compound  symmetry  theory  elastic Debye temperature [K]
tetragonal TaNbCrRu  P4mm  PBEsol  383.6
monoclinic Sn4GeC3  Cm  PET-OMAD-S (machine-learned potential)  266.7
orthorhombic MgScZn3  Cmcm  PBEsol  374.8
tetragonal Ba2LiAg3InGe3  P-4m2  PET-OMat-S (machine-learned potential)  196.2
monoclinic AgInSeSO8  Cm  PBEsol  260.8
AlNbO4  P2/c  PBEsol  652.6
InGa3AlP5  Imm2  PET-MAD-S 1.6 (machine-learned potential)  402.6
orthorhombic Ni5Ag3  Fmmm  MACE-MPA-0 (machine-learned potential)  326.2
orthorhombic Nb8Ir  Fmmm  PBEsol  343.1
triclinic Fe2Sn13  P-1  PBEsol  184.4
rhombohedral Li4CaSb2  R-3m  PBEsol  335.9
LiMgCl2Br  P21/m  PBEsol  239.1
orthorhombic CoNi4Al3  Cmmm  SevenNet-0 (machine-learned potential)  424.1
tetragonal ZrCoCu2  I4/mmm  r2SCAN  330.4
monoclinic BeZn3SeTe3  Cm  PBEsol  252.2
Co12Cu3Pd  P-6m2  EAM (force field)  379.4
YSeS  P1  HSE06  288.4
monoclinic AgCuSnTe3  P2_1/m  PBEsol  180.9
CdHgZn6Se8  Cm  Stillinger-Weber (force field)  250.9
monoclinic Ba4Pb2Bi5  P2/m  PET-OMat-S (machine-learned potential)  120.2
trigonal Hf2ZrSiC4  P3m1  PBEsol  357.0
orthorhombic Cd4Se3S  Amm2  Stillinger-Weber (force field)  238.6
orthorhombic MgHf5Ni6  Immm  MACE-MPA-0 (machine-learned potential)  253.2
monoclinic Nb6Mo  C2/m  PBEsol  255.0